Computed values

At the r²SCAN level, an O vacancy with added 2 H near the interface of orthorhombic Hf0.5Zr0.5O2(100) on amorphous SiO2 (0.7 Å into the orthorhombic Hf0.5Zr0.5O2 from interface 1) (remark: one site in one model; a metastable level in HSE06; the same calculation in HSE06 missed its lab check) shows a transition level above valence band of orthorhombic Hf0.5Zr0.5O2 (+2/+1) of 4.22 eV and a transition level above valence band of orthorhombic Hf0.5Zr0.5O2 (+1/0) of 2.75 eV.